First-principles data

Q: What does DFT-r2SCAN give for Ba₆NiAg₂ (P2₁/c, No. 14)?
A: The magnetisation is 0.019 T and the spin polarisation at Fermi level is 9 %.

Task: estimate the DFT-r2SCAN result for Y₇Ru₂Se₂ (Imm2, No. 44).
Answer: magnetisation 0.045 T and spin polarisation at Fermi level -35 %

Q: What does r²SCAN+U give for Cs2MoF7 (C2/c)?
A: The magnetisation is 0.063 T.

Q: What does r²SCAN+rVV10 give for FrEuCl₃ (I4/mcm, No. 140)?
A: The magnetisation is 0.47 T.

Task: estimate the r²SCAN+U result for AgNi₂AuO₄ (P6̄m2, No. 187).
Answer: magnetisation 0.26 T and spin polarisation at Fermi level 65 %

Q: What does DFT-r2SCAN give for Mn31Si12 (P321)?
A: The magnetisation is 0.050 T and the spin polarisation at Fermi level is 4 %.

Task: estimate the DFT-r2SCAN result for Hf4CuGe (I422).
Answer: magnetisation 0.062 T and spin polarisation at Fermi level -5 %

Task: estimate the DFT-r2SCAN result for Sc₃CrS₆ (R3̄, No. 148).
Answer: magnetisation 0.17 T

Q: What does DFT-r2SCAN give for Fe7RhN2 (Fm-3m)?
A: The magnetisation is 2.11 T and the spin polarisation at Fermi level is -69 %.

Q: What does DFT-r2SCAN give for NiRu₃Rh₂ (P1̄, No. 2)?
A: The magnetisation is 0.10 T and the spin polarisation at Fermi level is 4 %.

Q: What does DFT-r2SCAN give for ScZr₃In (Cmcm, No. 63)?
A: The magnetisation is 0.050 T and the spin polarisation at Fermi level is -5 %.

Q: What does r²SCAN+rVV10 give for Ba2NiIr (R3m)?
A: The magnetisation is 0.058 T and the spin polarisation at Fermi level is 35 %.

Q: What does DFT-r2SCAN give for Cr₂NiRh₆ (C2/m, No. 12)?
A: The magnetisation is 0.20 T and the spin polarisation at Fermi level is 35 %.

Q: What does DFT-r2SCAN give for Ti₂CuZn₃ (Fmmm, No. 69)?
A: The magnetisation is 0.24 T and the spin polarisation at Fermi level is -3 %.

Task: estimate the DFT-r2SCAN result for Na₃Cr₃SnSe₈ (R3̄m, No. 166).
Answer: magnetisation 0.31 T

Task: estimate the DFT-r2SCAN result for KMgNiIO₆ (P312, No. 149).
Answer: magnetisation 0.15 T

Q: What does DFT-r2SCAN give for FeNi₂Pt₆ (Fmmm, No. 69)?
A: The magnetisation is 0.67 T and the spin polarisation at Fermi level is -35 %.

Q: What does DFT-r2SCAN give for NiRu₃Sb₈ (P2/m, No. 10)?
A: The magnetisation is 0.028 T and the spin polarisation at Fermi level is 44 %.

Experiment gives Eu2SiO4 (Pnma) a saturation moment per atom of 1.86 μB (orthorhombic, single crystal, 0 K).
Task: estimate the DFT-r2SCAN result for Eu2SiO4 (Pnma).
Answer: magnetisation 1.70 T

Q: What does DFT-r2SCAN give for Y₃AuN (Cmcm, No. 63)?
A: The magnetisation is 0.13 T and the spin polarisation at Fermi level is 22 %.

Task: estimate the DFT-r2SCAN result for K₂Li₂US₄ (C2/m, No. 12).
Answer: magnetisation 0.11 T

Q: What does DFT-r2SCAN give for Na₅EuTaP₄ (Cc, No. 9)?
A: The magnetisation is 0.30 T.

Q: What does DFT-r2SCAN give for LaY₃In₂ (Pmc2₁, No. 26)?
A: The magnetisation is 0.12 T and the spin polarisation at Fermi level is 50 %.

Q: What does DFT-r2SCAN give for TiFe₂Ni (P4/mmm, No. 123)?
A: The magnetisation is 0.91 T and the spin polarisation at Fermi level is -91 %.

Q: What does r²SCAN+U give for Na₄AlV₃O₈ (C2/m, No. 12)?
A: The magnetisation is 0.14 T.

Task: estimate the DFT-r2SCAN result for Cs₉Tl₄O₃ (I23, No. 197).
Answer: magnetisation 0.019 T and spin polarisation at Fermi level 100 %

Task: estimate the DFT-r2SCAN result for Ca₄CeNp₃N₈ (R3̄m, No. 166).
Answer: magnetisation 0.43 T and spin polarisation at Fermi level 100 %

Task: estimate the DFT-r2SCAN result for EuSiN₂ (I4̄2d, No. 122).
Answer: magnetisation 1.58 T

Q: What does DFT-r2SCAN give for CrFe₃Pd₁₂ (P4/mmm, No. 123)?
A: The magnetisation is 0.50 T and the spin polarisation at Fermi level is -63 %.

Q: What does DFT-r2SCAN give for V₄Mn₅Ru (P4/mmm, No. 123)?
A: The magnetisation is 0.36 T and the spin polarisation at Fermi level is 3 %.

Q: What does DFT-r2SCAN give for Ce2CdZnAs2O2 (P-4m2)?
A: The magnetisation is 0.15 T.

Task: estimate the DFT-r2SCAN result for Co₂GaGe (P4/mmm, No. 123).
Answer: magnetisation 0.36 T and spin polarisation at Fermi level 26 %